Simulation summary

Calculations on CdI2-type MnI2 with r²SCAN+rVV10 yield a G-modulus of 11 GPa and an elastic modulus of 27 GPa.

Calculations on Sr(NO3)2 (space group Pa-3) with r2SCAN meta-GGA yield a hole polaron level above the VBM of 1.95 eV and a self-trapped hole (STH) binding energy of 0.99 eV.

With r2SCAN meta-GGA, we obtain for Ag2SiP2 (space group No. 122) a r2SCAN electronic dielectric constant of 16.17.

Calculations on the F(i) defect in GaAgTeSe (space group No. 24) with r²SCAN+rVV10, against HSE06's band edges yield a donor ionization energy ΔED from the conduction band edge of 1.13 eV, an acceptor level above the VBM of 0.20 eV and a deepest defect level measured from the nearest band edge of 0.20 eV.